Simulation summary

Calculations on B on Mg's site in MgO [Fm-3m] (charge 0, spin 1/2, about C3v symmetry, nucleus: O with 6 Mg at 2.04 to 2.13 Å, 4.18 Å from the atom with the most spin, mean of 6 alike) with PBEsol on HSE06 geometries yield an isotropic ¹⁷O hyperfine coupling a of -12.5 MHz, an axial ¹⁷O hyperfine coupling b (A∥ = a + 2b) of -0.31 MHz, a quadrupole coupling eQVzz/h of ¹⁷O of -0.25 MHz and a net spin on the atom (in its Voronoi cell) of 0.004 electrons.
With r²SCAN+rVV10, we obtain for the band of the antisymmetric C-H stretch of CH2 bonded to C and Si (mixed with the antisymmetric C-H stretch of CH2 bonded to two C; one mode per cell) at the reacting site after the step O-H* + Si(nPr)(OMe)3 → O-Si(nPr)(OMe)2* + MeOH on amorphous SiO2 surface with 4.1 OH groups per nm² (cell area 1.5 nm²) (remark: one small patch, and a learned potential made the glass; the product may have lower forms) a mean length of the stretching bonds of 1.099 Å, a Cartesian force constant between the bond's two atoms (along the bond) of 28.7 eV/Å² and a share of the named motion in the band of 66 %.
Calculations on the reaction Si-O + HCl → Si-Cl + H-O of one molecule with one Si-O bond in vitreous Si2N2O (at a typical Si–O–Si linkage of 126°, breaking bond 1.64 Å, target Si bonded to 1 O and 3 N, leaving O to 2 Si) with rev-vdW-DF2 on r²SCAN+rVV10 geometries (remark: barely checked against measurements; a learned potential made the glass; probably about 0.2 eV too low, to judge by coupled cluster on molecules) yield a transition-state energy (relative to the free gas and the empty glass) of 2.78 eV and an activation barrier (from the molecule's lowest state beside the bond) of 2.76 eV.
With RPBE, we obtain for the NiSi2(111)/3C-SiC(111) coincidence interface (Si/Si termination) containing interstitial N (A = 1.13 nm² per solute, coincidence lattice of 9:13 surface meshes, azimuthal rotation 13.9°, SiC strained by 2.9% and 2.9%) (remark: the same calculation in r2SCAN missed its lab check; an idealized interface, with no sites tried inside the SiC; the conductor would break within itself first; includes a transfer of charge that parted faces wouldn't have) a Rice-Wang change in the work of separation per solute atom (negative if embrittling) (solute on the SiC fracture surface) of -0.76 eV.
With r²SCAN-D4//ωB97X-D3(BJ), we obtain for the gas-phase dissociative electron attachment e⁻ + SiF(NMe2)2 → SiF(NMe2) + NMe2⁻ (remark: not checked against measurements) a thermochemical threshold energy at 0 K of 1.53 eV.
Calculations on the gas-phase reaction SnF4(NMe3) → SnF4 + NMe3 with PBE0-D3(BJ) (remark: not checked against measurements) yield a bond dissociation enthalpy at 298 K of 133.9 kJ/mol and a reaction entropy at 298 K and 1 bar of 170 J/(mol K).
Calculations on amorphous Ga2O3 containing one interstitial O2 molecule (adjacent to a void, where the charge 0 state is a triplet O2 molecule with no metal bound to either O) with HSE06 (relaxed in HSE06) (remark: a learned potential made the glass; not checked against measurements, and a related check on crystals missed; one site in one model) yield a transition level below conduction band (0/-2) of 0.50 eV, a transition level below conduction band (0/-1) of 0.18 eV and a transition level below conduction band (-1/-2) of 0.83 eV.
Calculations on CH2C(O)CHC(C)O(ads) → CH2C(O)CHCC(ads) + O(ads) on the Ru(10-11) surface with harmonic transition-state theory on rev-vdW-DF2 (remark: this method missed its lab check on barriers) yield a log10 of the forward rate constant in s⁻¹ (200 °C) of 3.8, a log10 of the forward rate constant in s⁻¹ (300 °C) of 5.5, a log10 of the forward rate constant in s⁻¹ (400 °C) of 6.7 and a log10 of the backward rate constant in s⁻¹ (300 °C, per site at unit coverages) of -1.7.
With HSE06 on r²SCAN geometries, we obtain for a Ga atom (bonded to 4 O; 2.61 Å from the defect) at interstitial H (charge +1; as a hydroxyl; nearest metals Zn at 2.3 Å, In at 2.5 Å, Zn at 2.6 Å, Ga at 2.6 Å and Zn at 2.8 Å) in amorphous InGaZnO4 (remark: such values missed their lab check; a learned potential made the glass) a quadrupole coupling C_Q of ⁷¹Ga of 19.1 MHz.
Calculations on a freestanding (101)-oriented Hf0.5Zr0.5O2 thin film 6 cation layers thick, cut from the ferroelectric orthorhombic Pca2_1 phase (P along c, Hf and Zr ordered on alternate planes, 1×2 in-plane supercell, transfer of 1 O²⁻ per 74 Å² from the negative side to the positive side) with LDA on r²SCAN+rVV10 geometries (remark: not checked against measurements) yield a surface energy (mean of both faces) of 1.93 J/m², an energy relative to the bulk monoclinic (P21/c) phase of 781.5 meV per cation, an energy of the crystal that it was cut from relative to the bulk monoclinic (P21/c) phase of 43.3 meV per cation, an energy change from the bare film (per pair of charges put on the faces, negative if favorable) of -1.572 eV and a vacuum level at the polarization's positive face minus that at its negative face of 0.52 eV.
Calculations on the gas-phase ion-pair formation e⁻ + MoO2(OEt) → MoO(OEt)⁺ + O⁻ + e⁻ with PBE0-D3(BJ)//ωB97X-D3(BJ) (remark: not checked against measurements) yield a thermochemical threshold energy at 0 K of 12.38 eV.
With r²SCAN, we obtain for a Zn atom (neighbours O at 1.88, 1.99, 2.10, 2.12 and 2.39 Å; H at 1.77 Å; nearest metal Ga at 2.70 Å; 1.77 Å from the defect) at an O vacancy holding two H (charge +1; as two H on metals; the missing O was bonded to 3 Ga and 1 Zn; nearest metals Ga at 1.8 Å, Ga at 2.0 Å, Ga at 2.4 Å, Zn at 2.5 Å and Ga at 3.5 Å) in amorphous mixed oxide of indium, gallium and zinc in the atomic proportions 1:4:1 (remark: a learned potential made the glass; the structure isn't a minimum in HSE06; the isotropic part lacks core polarization; this form is never the stable one in HSE06) an isotropic ⁶⁷Zn hyperfine coupling of -36.7 MHz, a principal ⁶⁷Zn hyperfine value (smallest in size) of -15.1 MHz, a principal ⁶⁷Zn hyperfine value (middle in size) of -36.5 MHz and a principal ⁶⁷Zn hyperfine value (largest in size) of -58.4 MHz.
Calculations on the Ne + Xe system (two neutral atoms in free space) (CM-frame energies, classical scattering off the repulsive wall of the lowest electronic state found) with scalar-relativistic Hartree-Fock (remark: the same calculation in r2SCAN missed its lab check on noble gases' repulsion below 80 eV) yield a momentum-transfer cross section (at 100 eV) of 3.65 Å², a momentum-transfer cross section (at 300 eV) of 2.18 Å², a momentum-transfer cross section (at 1000 eV) of 1.07 Å² and a momentum-transfer cross section (at 3000 eV) of 0.496 Å².
Calculations on gaseous GeCl3(NSi2H6) (name: trichloro(disilylamino)germane) with PBE0-D3(BJ)//ωB97X-D3(BJ) (remark: not checked against measurements) yield a vertical ionization energy of 9.85 eV, an adiabatic ionization energy of 9.28 eV, a vertical electron affinity of 0.33 eV, an adiabatic electron affinity of 1.73 eV and an anion vertical detachment energy of 3.54 eV.
With PBEsol, we obtain for the asymmetric 22.6° grain boundary (13 -11 3)/(7 13 -9) (Σ13) in CsCl-type NiAl (remark: not checked against measurements) a grain boundary energy of 1.22 J/m².
Calculations on an In atom (bonded to 5 O at 2.07 to 2.28 Å) in amorphous In-Ga-Zn oxide (In:Ga:Zn = 2:2:1) (defect-free, quenched sample 6) with HSE06 on r²SCAN geometries (remark: such values missed their lab check, which had only other elements; a learned potential made the glass) yield a quadrupole coupling C_Q of ¹¹⁵In of -215 MHz.